DFT results

crystal, space group, functional, V/N [Å3/atom]
Mn3RuSi, P4/nmm, r2SCAN, 13.4
Fe3Sb2, C2/m, r2SCAN+rVV10, 17.4
YCo3Ti2N4, C2/m, r2SCAN, 11.1
AlInO, P21/c, r2SCAN, 17.0